Calculations on AcCd2BiO6 [R3] (R3 order with 50% unlike pairs) with PBEsol yield an energy relative to the R3 order with 71% unlike pairs of -5.986 meV/atom.